| crystal | system | theory | remark | result |
|---|---|---|---|---|
| Ti_Hf in the TiN(001)/m-HfO2(010)/TiN(001) stack with 3.7 excess O per nm² | interface #2, 10.6 Å from the electrode's outermost atomic layer, in the monoclinic phase of HfO2, CN = 7 (O), 9.4×10¹³/cm² | HSE06 | one site in one model; a hybrid's energy for a metal is a doubtful reference; not checked against measurements | formation energy at the electrode's Fermi level (against hcp Ti and hcp Hf) 1.71 eV |
| V_N in a TiN(001)/a-ZrO2/TiN(001) stack with 5.2 extra O atoms per nm² | in the electrode, 4.3 Å from interface 1, coordinated by 6 Ti, 8.6×10¹³ cm⁻² | LAK | one site in one model; not checked against measurements | defect formation energy, EF set by the metal electrode, μ from the total energy of the N2 molecule 3.05 eV |